Calculated properties

With PBEsol, we obtain for MgSiO3 in C2/m an E_form of -2.8 eV per atom. Measurements on MgSiO3 (enstatite, Pbca) find a formation enthalpy of -1548.9 kJ/mol (298 K). Calculations on HoCoC in P4_2/mmc with r2SCAN yield an E_form of -0.4 eV per atom. Calculations on K2Ba3O4 in R-3m with r2SCAN yield an E_form of -2.2 eV per atom. With r2SCAN, we obtain for Ti2Ni5Pd in P3m1 an E_form of -0.5 eV per atom. Calculations on ZnInAsTe in Pmn2_1 with r²SCAN+rVV10 yield an E_form of -0.4 eV per atom. With PBEsol, we obtain for Ta3Re in Immm an E_form of -0.2 eV per atom. With r2SCAN, we obtain for In5Os(BO3)6 in P-3 an E_form of -2.1 eV per atom. Calculations on RbIrSe2 in R-3m with r²SCAN+rVV10 yield an E_form of -0.7 eV per atom. With HSE06+D3, we obtain for W3O8(SO4) in P2_1/c an E_form of -1.8 eV per atom. With r2SCAN, we obtain for Na2O in Fm-3m an E_form of -1.4 eV per atom. Measurements on it find a formation enthalpy of -1.437 eV/atom (298 K). Calculations on MgAuW3N5 in R3m with r2SCAN yield an E_form of -0.6 eV per atom. Calculations on MgMnO3 ilmenite with r²SCAN+U yield an E_form of -2.4 eV per atom. With r²SCAN+D4, we obtain for SeO2 in P212121 an E_form of -0.7 eV per atom. Experiment gives SeO2 (P42/mbc) a formation enthalpy of -226 kJ/mol. Calculations on β-TaON in P21/c with HSE06 yield an E_form of -2.0 eV per atom. Calculations on CrHf2N4 in Pbam with r2SCAN yield an E_form of -1.3 eV per atom. With r2SCAN, we obtain for RbNi14Cu7Zn5Te2 in P4mm an E_form of -0.1 eV per atom.